Simulation summary

A Cu_Li center in cubic Li3NbS4 [P-43m] (1 in 12) was studied in r2SCAN (remark: doubtful), where its relative change in mean atomic volume equals -2.948 %. trigonal ScInAlN3 [P3m1] was studied in PBE, where its theoretical largest energy gap near the Fermi level equals 1.010 eV and its theoretical occupied-unoccupied gap equals 1.010 eV. An Y_i (q = 0) center in NaCl-type yttrium arsenide (32-atom cell) was studied in LAK, where its near-Fermi-level density of states (DOS, window half-width ≈ 0.4 eV) equals 0.200 states/eV per atom. Within r2SCAN, a Zr_Ti center (15-fold site) in hexagonal Ti7Nb3Si6 [P-62m] (1 in 14) is found to have a near-Fermi-level density of states (DOS, window half-width ≈ 0.4 eV) of 0.723 states/eV per atom. triclinic ZrSnGeSiO8 [P-1] was studied in PBE, where its E_f equals -2.13 eV/atom. Within PBE, the (10-10) surface of D019 MoCo3 [P63/mmc] (8.8 Å film) is found to have a vacuum work function of 4.59 eV. The (110) surface of Ta [Im-3m] (13.9 Å film) was studied in PBEsol, where its γ_surf equals 2.56 J/m2. In experiments on Ta (bcc, Im-3m), the mean surface energy is 2.8 J/m². Within LDA, a two-dimensional structure of orthorhombic Ge2PBr [Pmn2_1] (1 layer) is found to have an E_vac − E_VBM of 5.73 eV. the rhombohedral Si5CGe4 (11-20) surface [R3m] (3.8 Å film) was studied in r2SCAN (remark: doubtful: it includes the strain energy of another functional's geometry), where its γ_surf equals 0.78 J/m2. A (11-20)-oriented film of Si3C (about 8 Å thick, with Ge for the outermost Si) was studied in PBEsol, where its nearest-neighbor distance averaged over all atoms equals 2.002 Å, its vertical height h between the lowest and highest atoms equals 8.217 Å and its nearest-neighbour distance from a substitution site to the rest of the slab equals 2.455 Å. monoclinic ordered W0.5Mo0.5Se0.25Te1.75 [Pm] was studied in rVV10, where its near-Fermi-level density of states (DOS, window half-width ≈ 0.4 eV) equals 0.322 states/eV per atom. Within HSE06@PBE, a neutral Zr interstitial in Hf3ZrO8 [Amm2] (24-atom cell) is found to have a theoretical largest energy gap near the Fermi level of 3.267 eV and a theoretical occupied-unoccupied gap of 1.508 eV. Ta5In3 [Im-3m] was studied in PBEsol, where its mean atomic volume equals 18.5 Å³ per atom. Si6GeC5 [P31m] was studied in PBE, where its lattice parameter a equals 5.597 Å and its c lattice constant equals 5.315 Å. Within PBEsol, a Pt_Cu center in tetragonal Cu2ZnSnSe4 (CZTSe) [I-42m] (25% Pt) is found to have a lattice parameter a of 5.663 Å, a c lattice constant of 11.52 Å, an average distance from the dopant site to its 4 nearest neighbors of 2.446 Å and a relative change in mean atomic volume of 1.659 %. A (0001)-oriented film of ordered In0.25Al0.75 (about 8 Å thick, with Cd for the outermost In) was studied in MS2 (remark: doubtful), where its vacuum work function equals 3.92 eV. Within PBE, PtCoO2 delafossite (remark: doubtful) is found to have a near-Fermi-level density of states (DOS, window half-width ≈ 0.2 eV) of 0.172 states/eV per atom and a mean Fermi speed of 6.019 10⁵ m/s. Within optB88-vdW, a two-dimensional structure of hexagonal BN (boron nitride) [P-6m2] (2 layers) (remark: doubtful) is found to have an EA of 1.77 eV. Experiment gives BN (cubic, F-43m) an electron affinity of -0.3 eV. Within PBEsol, a v_Mo (q = 0) center in cubic HfMo2 [Fd-3m] (24-atom cell) is found to have a near-Fermi-level density of states (DOS, window half-width ≈ 0.4 eV) of 0.779 states/eV per atom. Within PBEsol, a Mn_W center in orthorhombic ordered W0.5Mo0.5Si2 [Imma] (25% Mn) is found to have a lattice parameter a of 4.497 Å, a b lattice parameter of 7.769 Å, a c lattice constant of 8.995 Å, an average distance from the dopant site to its 10 nearest neighbors of 2.555 Å and a relative change in mean atomic volume of -1.651 %. Within PBEsol, an In_Ba center in tetragonal Ba2NbZrO6 [P4/mmm] (1 in 8) is found to have a lattice parameter a of 4.131 Å, a c lattice constant of 8.265 Å, an average distance from the dopant site to its 12 nearest neighbors of 2.985 Å and a relative change in mean atomic volume of -0.401 %. the rhombohedral VNiF (11-20) surface [R3m] (5.2 Å film) was studied in PBE, where its near-Fermi-level density of states (DOS, window half-width ≈ 0.2 eV) equals 0.776 states/eV per atom. the CuPt-ordered Ga0.5Al0.5As (11-20) surface (14.0 Å film) was studied in PW91, where its EA equals 4.22 eV. hexagonal TiMoN2 [P-6] was studied in PBEsol, where its near-Fermi-level density of states (DOS, window half-width ≈ 0.4 eV) equals 0.291 states/eV per atom. The (10-10) surface of hcp Ru [P63/mmc] (4.7 Å film) was studied in RPBE, where its vacuum work function equals 4.50 eV. Measurements on it find a work function of 4.6 eV (single crystal, (10-10) face, recommended from several methods). Within PBEsol, a two-dimensional structure of TaSnS4 (remark: doubtful) is found to have a near-Fermi-level density of states (DOS, window half-width ≈ 0.4 eV) of 0.307 states/eV per atom. Within PBEsol, the rhombohedral ordered In0.8Ga0.2As0.4Sb0.6 (11-20) surface [R3m] (8.9 Å film) is found to have an EA of 3.91 eV. Within MACE-MPA-0 (machine-learned potential), monoclinic Cd2Hg2MgZnTe6 [C2] is found to have a mean atomic volume of 35.3 Å³ per atom. Within PBE, the bcc chromium metal (110) surface (22.1 Å film) (remark: doubtful) is found to have a near-Fermi-level density of states (DOS, window half-width ≈ 0.2 eV) of 0.809 states/eV per atom. Within AM05+U, an O_N center (site 4 of 4) in tetragonal Ta3Mo3N4 [P4mm] (25% O) is found to have a near-Fermi-level density of states (DOS, window half-width ≈ 0.4 eV) of 0.314 states/eV per atom. Within PBEsol, SrCaOsH6 [F-43m] is found to have an orientationally averaged electronic relative permittivity ε_r,∞ of 4.595, a n_∞ (orientational average) of 2.143 and a double refraction (n_e − n_o) of 0.000. InAlO3 [R3c] was studied in LDA, where its average electron effective mass equals 0.30 m₀.